Calculated properties

Mg2GeSiN4 (space group Pc)
functional: GLLB-SC
computed Eg (direct): 5.915 eV